According to HSE06 hybrid DFT, the Pd-Ni-In compound PdNiIn (P4/nmm) (remark: without LO-TO splitting) has a highest phonon wavenumber at q = 0 (without LO–TO splitting) of 223 cm^-1.
According to HSE06 hybrid DFT, ordered Sn0.2Ge0.2Si0.6 (R3m) has a computed bandgap energy of 0.35 eV.
At the vdW-DF-cx level, TiSn2S3Se3 (P3m1) (remark: doubtful: the gap is so narrow that the bands may be inverted) shows a m_h* (harmonic average over directions) of 0.153 mₑ.
According to TPSS, BaCoRhGe2 (I-4m2) has a computed bandgap energy of 0.00 eV.